Calculated properties

r2SCAN+rVV10 run on K2CdGeBr6 (R3) finished: formation energy = -1.26 eV per atom